First-principles data

diamond cubic Si (Fd-3m), substitutional Ti atom, charge -1, spin 1/2, about D2d symmetry, nucleus: Si with 4 Si at 2.36 Å, 6.66 Å from the atom with the most spin, mean of 8 alike by DFT-HSE06 (remark: sensitive to the k-mesh) → net spin on the atom (in its Voronoi cell) 0.000 electrons
monoclinic HfO2 (P21/c), In on Hf's site next to a vacancy of O, charge +2, spin 1/2, on the O site with 3 Hf at a mean 2.08 Å, about C1 symmetry, nucleus: In with 6 O at 2.09 to 2.22 Å, part of the defect, 2.2 Å from the atom with the most spin by DD-PBE0 on HSE06 geometries → net spin on the atom (in its Voronoi cell) -0.004 electrons
β-Si3N4 (P63/m), Y on Si's site, charge +1, spin 1, about Cs symmetry, nucleus: Si with 4 N at 1.69 to 1.78 Å, 1.78 Å from the atom with the most spin by DFT-HSE06 → net spin on the atom (in its Voronoi cell) -0.003 electrons, net s spin on the atom (in its PAW sphere) -0.004 electrons, net p spin on the atom (in its PAW sphere) -0.010 electrons, net d spin on the atom (in its PAW sphere) 0.007 electrons
low quartz (SiO2), complex formed by a Sn-on-Si substitution and a C-on-Si substitution, charge +1, spin 1/2, about C1 symmetry, nucleus: Sn with 4 O at 1.88 to 1.99 Å, part of the defect, 3.41 Å from the atom with the most spin by DD-PBE0 on HSE06 geometries → net spin on the atom (in its Voronoi cell) 0.000 electrons
4H-SiC (P63mc), interstitial C, 4H polytype, charge 0, spin 1, about Cs symmetry, nucleus: C with 1 C at 1.36 Å and 2 Si at 1.78 Å, part of the defect and with the most spin by r2SCAN on HSE06 geometries → net spin on the atom (in its Voronoi cell) 0.666 electrons
zinc-blende GaAs, F-on-As substitution, charge +1, spin 1/2, about Cs symmetry, nucleus: Ga with 4 As at 2.45 to 2.47 Å, 4.06 Å from the atom with the most spin by PBEsol on HSE06 geometries (remark: this charge is never the stable one) → net spin on the atom (in its Voronoi cell) 0.020 electrons
zircon-type HfSiO4, oxygen divacancy, charge -1, spin 1/2, about C1 symmetry, nucleus: Si with 3 O at 1.69 to 1.70 Å, 3.02 Å from the atom with the most spin by r2SCAN on HSE06 geometries (remark: this charge is never the stable one) → net spin on the atom (in its Voronoi cell) 0.086 electrons